First-principles data

We ran r²SCAN+rVV10 on Pt substituting for Ti (12-fold site) in Ti5Se4 in I4/m (1 in 15) and found that its density of states within about 0.4 eV of the Fermi energy is 0.717 states/eV per atom.
We ran r²SCAN+rVV10 on PdCu4Sb in F-43m and found that its density of states within about 0.4 eV of the Fermi energy is 0.399 states/eV per atom.
We ran HSE06 on Rh₇CuNb₈ in I4/mmm (dopant pair: middle) and found that its density of states within about 0.4 eV of the Fermi energy is 0.692 states/eV per atom.
We ran SOGGA11 on Bi substituting for Cu in CuMnBr6 in C2/m (1 in 4) (remark: doubtful: the cells may differ in a second way, such as a distortion that only some of them made, so their differences needn't come from the stated change) and found that its density of states within about 0.4 eV of the Fermi energy is 0.578 states/eV per atom and its spin polarisation near the Fermi level is 14.98 %.
We ran r²SCAN+rVV10 on a neutral Sc vacancy (VSc) (14-fold site) in Ga₂NiSc₆ in P-62m (periodic cell with 27 atoms) and found that its density of states within about 0.4 eV of the Fermi energy is 0.828 states/eV per atom, its spin polarisation near the Fermi level is 27.79 % and its max. atomic spin moment ms is 0.379 Bohr magnetons.
We ran r²SCAN on substitutional As on the N site (AsN) (3-fold site) in hexagonal W₂N₃ (on 1 of 24 sublattice sites) and found that its density of states within about 0.4 eV of the Fermi energy is 0.300 states/eV per atom.
We ran PBEsol on Os substituting for Fe (site 1 of 4) in Sc3Fe8Ga in Cm (1 in 24) (remark: doubtful: it relaxed to a cell whose proportions differ from the given one's by over 8%) and found that its density of states within about 0.4 eV of the Fermi energy is 0.835 states/eV per atom, its spin polarisation near the Fermi level is -4.80 %, its net spin magnetisation per cell is 33.07 Bohr magnetons and its max. atomic spin moment ms is 1.847 Bohr magnetons.
When FeCo4 in P-3m1 is calculated with OFR2, the density of states within about 0.4 eV of the Fermi energy is 0.914 states/eV per atom, the spin polarisation near the Fermi level is -60.48 % and the max. atomic spin moment ms is 2.524 Bohr magnetons.
When Al₄Au₃La₂Ge in P-4m2 is calculated with PBEsol, the density of states within about 0.4 eV of the Fermi energy is 0.407 states/eV per atom.
We ran r²SCAN+rVV10 on substitutional vanadium on the Hf site in CrZr₃Hf₂N₆ in P-3m1 (on 1 of 6 sublattice sites) and found that its density of states within about 0.4 eV of the Fermi energy is 0.266 states/eV per atom, its spin polarisation near the Fermi level is -10.78 %, its net spin magnetisation per cell is 9.674 Bohr magnetons and its max. atomic spin moment ms is 2.365 Bohr magnetons.
When Ga₂Al₁₆Rh₁₅Ir₃ in C2/m (pair in the close arrangement) is calculated with SG4, the density of states within about 0.4 eV of the Fermi energy is 0.357 states/eV per atom.
When a neutral Al vacancy (next to 8 Al and 4 Ta) in Ta2CuAl5 in P4/mmm (32-atom cell) is calculated with GAM, the density of states within about 0.4 eV of the Fermi energy is 0.670 states/eV per atom.
When Zn₂PtTa in P4mm is calculated with rev-vdW-DF2, the density of states within about 0.4 eV of the Fermi energy is 0.367 states/eV per atom.
When substitutional Ni on the Ir site (NiIr) in InRhIrZr in I-4m2 (on 1 of 8 sublattice sites) is calculated with HSE06, the density of states within about 0.4 eV of the Fermi energy is 0.273 states/eV per atom.
When substitutional Ge on the Ga site (GeGa) (site 4 of 9) in Ga₉Ir₂ in Pc (on 1 of 36 sublattice sites) is calculated with r²SCAN, the density of states within about 0.4 eV of the Fermi energy is 0.208 states/eV per atom.
We ran PBEsol on substitutional Sb on the Ge site (SbGe) (site 1 of 3) in Ge₅Te₆ in C2/m (on 1 of 15 sublattice sites) and found that its density of states within about 0.4 eV of the Fermi energy is 0.464 states/eV per atom.
We ran HISS on substitutional Br on the Te site (BrTe) (site 1 of 7) in Mo₃TiSTe₇ in Pm (on 1 of 14 sublattice sites) and found that its density of states within about 0.4 eV of the Fermi energy is 0.352 states/eV per atom.
We ran HISS on Cu₈Au₇V in C2/m (large pair separation) and found that its density of states within about 0.4 eV of the Fermi energy is 0.239 states/eV per atom, its spin polarisation near the Fermi level is -4.02 %, its net spin magnetisation per cell is 5.381 Bohr magnetons and its max. atomic spin moment ms is 2.493 Bohr magnetons.
We ran BEEF-vdW on Mo₂WNb in Fm-3m and found that its density of states within about 0.4 eV of the Fermi energy is 0.506 states/eV per atom.
When substitutional Cl on the O site (Cl(O)) (site 1 of 2) in paramontroseite VO₂ (on 1 of 16 sublattice sites) is calculated with MS-B86bl, the density of states within about 0.4 eV of the Fermi energy is 0.364 states/eV per atom, the spin polarisation near the Fermi level is 99.62 %, the net spin magnetisation per cell is 9 Bohr magnetons and the max. atomic spin moment ms is 1.602 Bohr magnetons.
We ran r²SCAN on substitutional Y on the Zr site (Y(Zr)) in VZrB₄ in P6/mmm (on 1 of 4 sublattice sites) and found that its density of states within about 0.4 eV of the Fermi energy is 0.277 states/eV per atom.
When a neutral Ti vacancy (site 2 of 5) in Ti5V3C4 in Cm (36-atom cell) is calculated with PBEsol, the density of states within about 0.4 eV of the Fermi energy is 0.742 states/eV per atom.
We ran PBEsol on substitutional Ca on the Y site (CaY) (site 2 of 2) in PtYAs in P6₃/mmc (with 6.25% calcium) and found that its density of states within about 0.4 eV of the Fermi energy is 0.272 states/eV per atom.
When substitutional Fe on the Mn site (FeMn) in GaIr₂Mn in Fm-3m (on 1 of 8 sublattice sites) is calculated with PBEsol, the density of states within about 0.4 eV of the Fermi energy is 0.566 states/eV per atom, the spin polarisation near the Fermi level is 65.33 %, the net spin magnetisation per cell is 33.09 Bohr magnetons and the max. atomic spin moment ms is 3.446 Bohr magnetons.
We ran PBEsol on As substituting for Te in Y4GeBi2Te in P2/m (1 in 4) and found that its density of states within about 0.4 eV of the Fermi energy is 0.256 states/eV per atom.
When SnGa₄Pd₃La₂ in P-4m2 is calculated with PBEsol, the density of states within about 0.4 eV of the Fermi energy is 0.550 states/eV per atom.
We ran LDA on BaPd6Ge4 in P-6m2 and found that its density of states within about 0.4 eV of the Fermi energy is 0.438 states/eV per atom.
We ran PBEsol on a neutral Cu vacancy (VCu) in CuIrSc₂ in Fm-3m (periodic cell with 32 atoms) and found that its density of states within about 0.4 eV of the Fermi energy is 0.612 states/eV per atom.
When substitutional As on the Ge site (AsGe) in W₄TaGe₂Si₈ in I4/mmm (with 12.5% arsenic) is calculated with r²SCAN+D3(BJ)-ATM, the density of states within about 0.4 eV of the Fermi energy is 0.171 states/eV per atom.
We ran AM05 on Fe substituting for Ni in CuAl2-type Ta2Ni in I4/mcm (1 in 8) and found that its density of states within about 0.4 eV of the Fermi energy is 0.941 states/eV per atom.
When Bi₂Ni in Pa-3 is calculated with HISS, the density of states within about 0.4 eV of the Fermi energy is 0.374 states/eV per atom.
We ran HSE06 on substitutional Pt on the Ag site (PtAg) in Cu₆Ag in R-3 (on 1 of 4 sublattice sites) and found that its density of states within about 0.4 eV of the Fermi energy is 0.243 states/eV per atom.